First-principles data

Calculations on the (110) surface of Cu6MoO8 (Pm-3) with r2SCAN (remark: may be polar) yield a γ_surf of 1.08 J/m2. With r2SCAN, we obtain for the (20-1) surface of LiMg3Ga3 (C2/m) a γ_surf of 0.71 J/m2. With r2SCAN, we obtain for the (111) surface of K3Tb(PO4)2 (P21/m) a γ_surf of 0.59 J/m2. Calculations on the (110) surface of Cs4IrO5 (I4) with r2SCAN (remark: perhaps lowered by a distortion) yield a γ_surf of 0.37 J/m2. With r2SCAN, we obtain for the (100) surface of CaTe2O5 (P21/c) a γ_surf of 0.33 J/m2. With r2SCAN, we obtain for the (110) surface of MnFe8 (I4/mmm) a γ_surf of 2.31 J/m2. With r2SCAN+rVV10, we obtain for the (20-23) surface of Sc3N2S (P63/mmc) a γ_surf of 1.91 J/m2. Calculations on the (0001) surface of Ti3Ni4Zn (R-3m) with r2SCAN yield a γ_surf of 1.83 J/m2. With r2SCAN+rVV10, we obtain for the (100) surface of In8As7P (F-43m) a γ_surf of 0.89 J/m2. With r2SCAN, we obtain for the (131) surface of Na3Sr2TaO6 (C2/m) a γ_surf of 0.63 J/m2. Calculations on the (021) surface of orthorhombic tellurium(VI) fluoride with r2SCAN+rVV10 yield a γ_surf of 0.13 J/m2. With r2SCAN+D4, we obtain for the (0001) surface of IrPt (R-3m) a γ_surf of 1.79 J/m2.